Calculations on N on Si's site next to a vacancy of Si in diamond cubic Si (space group Fd-3m) (in its lowest form at each charge) with HSE06 (remark: the spin is unsure; it may have changed its form) yield a transition level above the valence band top at -2% biaxial strain in the (001) plane in the most favourable orientation (0/-1) of 0.596 eV and a transition level above the valence band top at -1% strain under uniaxial stress along [110] in the most favourable orientation (0/-1) of 0.694 eV.
Calculations on a neutral As atom on Ge's site in H-covered Ge(111) (1.25 nm² cell) with RPBE//r2SCAN+rVV10 (remark: r2SCAN+rVV10 missed its lab check) yield a segregation energy from the eighth atomic layer to the top atomic layer (negative if favourable) of 0.22 eV, a segregation energy from the eighth atomic layer to the second atomic layer (negative if favourable) of 0.13 eV, a segregation energy from the eighth atomic layer to the third atomic layer (negative if favourable) of 0.07 eV, a segregation energy from the eighth atomic layer to the fourth atomic layer (negative if favourable) of 0.04 eV and a segregation energy from the eighth atomic layer to the top atomic layer, with that site's H gone to the gas as ½ H2 (negative if favourable) of -1.08 eV.
Calculations on a Se atom (bonded to 3 W at 2.50 to 2.55 Å; 3.1 Å from the defect's centre; 1.7 Å into the monolayer WSe2 from the interface) at a Se vacancy (charge -1; spin moment 1 μB; 1.6 Å into the monolayer WSe2 from the interface) in a stack of amorphous HfO2 on monolayer WSe2 with HSE06 on HSE06+D3(BJ) geometries (remark: one small model of the interface) yield an intrinsic-atomic-orbital (IAO) charge of Se (ground state) of -0.15 e.
With r²SCAN, we obtain for an O vacancy holding one H in amorphous In-Zn oxide (In:Zn = 2:1) (charge 0, with H bonded to In at 1.90 Å, In at 2.00 Å, and 2.80 Å from the nearest O) (remark: a learned potential made the glass) a Bader charge of H of -0.42 e.
Calculations on the rutile phase of TiO<sub>2</sub> ((101) film at +3% biaxial strain, space group P1, the ideal rutile cell's axes, single domain at 0 K and fixed strain) with r2SCAN+rVV10 with PBEsol's Born charges and ε∞ (remark: this method missed its lab check; r2SCAN+rVV10 missed a lab check of how strain shifts anatase's soft mode; undoped rutile TiO2 comes out much too soft) yield a polarization induced by 1 MV/cm (normal to the film, in the softer sense) of 17.78 μC/cm² and an energy density stored at 1 MV/cm (normal to the film, in the softer sense) of 9.43 J/cm³.
Calculations on Zn_Si in the surface plane of C54-TiSi<sub>2</sub>(111) (Si termination) (shortest axis a, longest axis c) with BEEF-vdW on rescaled rev-vdW-DF2 geometries (remark: the same calculation in rev-vdW-DF2 missed its lab check on pure metals; the clean surface is partly reconstructed) yield a substitution energy (Zn taken from solid Zn, Si returned to solid Si) of 0.32 eV and a segregation energy (from the like site 4.4 Å deep, negative if this site is favored) of -0.63 eV.
With r2SCAN with half a core hole, we obtain for an O atom (neighbours Ga at 1.80 Å (which has 4 O), Zn at 1.90 Å (4 O), Zn at 1.95 Å (4 O)) in amorphous InGaZnO4 (defect-free, quenched sample 2, 1 eV broadening, energy scale calibrated to ZnO's measured peak) (remark: such values missed their lab check; a learned potential made the glass) an onset of the O K-edge absorption (where the cross-section reaches 0.25 Mb) of 532.45 eV, a centroid of the O K-edge absorption (over 528 to 548 eV) of 538.84 eV and a peak energy of the O K-edge absorption (the only peak) of 535.7 eV.
With RPBE//rev-vdW-DF2, we obtain for the dissociation of adsorbed NO into adsorbed N and O on Si-terminated hexagonal MoSi<sub>2</sub>(10-11) (remark: not checked against measurements) a reaction energy (each species adsorbed separately) of -2.51 eV.
Calculations on the Σ5 (310)[001] symmetric tilt GB in CsCl-type NiAl with W on Ni sites (1.29 solutes per nm² of boundary) with PBEsol (remark: not checked against measurements) yield a segregation energy from the same sort of site in bulk NiAl (negative if bound) (most stable site) of -1.34 eV.
With PBEsol ΔSCF on r2SCAN+rVV10 geometries, we obtain for a C atom (in C6H5S; bonded to H and 2 C, and to Ru of the surface; C-C 1.44 to 1.45 Å, C-surface Ru 2.20 Å; one of 3 alike) of reacted PhSH (split into C6H5S (on O and Ru) and H (on Ru)) on 0.25 ML O(hcp)/Ru(0001)-(2×2) (coverage = 0.99/nm2) (remark: its lab check passed, but had no case like this; other products may be lower) a core-level C 1s binding energy (from the Fermi level, calibrated to one measured line) of 284.02 eV.
Calculations on a free-standing 1.11 nm thick (111) film of Ir (space group Fm-3m) (5 atomic layers, with 7.8 Cl atoms/nm² adsorbed in an ordered layer on the top face) with PBEsol on rescaled r2SCAN geometries (remark: this method missed its lab check on elements' work functions) yield a work function (mean of the top and bottom faces) of 5.64 eV.
With scalar-relativistic r2SCAN, we obtain for a neutral O atom interacting with a neutral Sb atom in vacuum (lowest-lying state found, classical elastic scattering, repulsive part of the interaction, vs. relative kinetic energy) (remark: not checked against measurements) a momentum-transfer cross section (at 100 eV) of 3.13 Å², a momentum-transfer cross section (at 300 eV) of 1.84 Å², a momentum-transfer cross section (at 1000 eV) of 0.903 Å² and a momentum-transfer cross section (at 3000 eV) of 0.411 Å².
With r2SCAN+rVV10, we obtain for the band of the O-H stretch of hydrogen-bonded OH bonded to Si (the highest in wavenumber of 3 such; one mode per cell) at the reacting site before the step O-H* + SiMe3Cl → O-SiMe3* + HCl on SiO<sub>2</sub> (amorphous, surface OH: 4.1 nm⁻²) (A<sub>cell</sub> = 1.5 nm²) (remark: not checked against measurements; one small patch, and a learned potential made the glass) an infrared intensity (per cell, field normal to the surface) of 4.9 km/mol.
Calculations on the reaction Hf(NEtMe)4 → Hf(NEtMe)3* + NEtMe* (Hf(NEtMe)4 = tetrakis(ethylmethylamido)hafnium) on amorphous Ta<sub>2</sub>O<sub>5</sub> with 4.7 OH per 100 Å² of surface (slab cell with a surface area of 1.27 nm²) with ωB97M-V//r2SCAN+rVV10 (remark: r2SCAN+rVV10 missed its lab check on barriers; one patch of a glass that a learned potential made; other bonds change too; the slab has a lower form) yield a transition-state energy (relative to the separated reactants) of -1.49 eV.
With r2SCAN molecular dynamics, we obtain for one impact of a neutral 35 eV Ar atom on clean Cu(111) (θ = 0° from the surface normal, impact parameters b<sub>1</sub> = 0.71 Å and b<sub>2</sub> = 1.90 Å (both top-layer Cu), T<sub>slab</sub> = 0 K, depth = 0 at the topmost host atom, negative above) (remark: one trajectory, not a mean) a depth of the projectile (at 29.8 fs) of -0.81 Å, a depth of the projectile (at 43 fs) of -0.81 Å, a depth of the projectile (at 69 fs) of -1.82 Å, a depth of the projectile (at 81.4 fs) of -2.40 Å, a depth of the projectile (at 93.6 fs) of -2.98 Å and a depth of the projectile (at 118 fs) of -4.15 Å.
Calculations on CaRhIn (space group Pnma) (r2SCAN structure, axes b < a < c) with r2SCAN + Boltzmann transport with a constant mean free path (remark: not checked against measurements) yield a transverse orbital magnetoresistance Δρ/ρ (averaged over three axes, with field times mean free path at 100 T nm) of 3.1 %, a transverse orbital magnetoresistance Δρ/ρ (averaged over three axes, with field times mean free path at 1000 T nm) of 56 %, a longitudinal orbital magnetoresistance Δρ/ρ (averaged over three axes, with field times mean free path at 100 T nm) of 1.7 % and a longitudinal orbital magnetoresistance Δρ/ρ (averaged over three axes, with field times mean free path at 1000 T nm) of 27 %.